| compound | symmetry | case | theory | result |
|---|---|---|---|---|
| tetragonal Hf-Au compound Hf$_2$Au$_3$ (0 0 1) surface | P4/nmm, no. 129 | t$_{film}$ = 14.9 Å | PBEsol | surface energy per unit area 2.8 J m-2 |
| alpha-Ga$_2$O$_3$ | - | P replacing Ga, 1 of 16 replaced | HISS | calculated HOMO-LUMO gap 3.019 eV |